Calculated properties

Within r²SCAN+rVV10 with HSE06 band edges, R3c LiNbO3(11-20) on P42/mnm MgF2(100) is found to have an Ev(film) - Ev(substrate) of 2.01 eV and an Ec(film) - Ec(substrate) of -2.59 eV.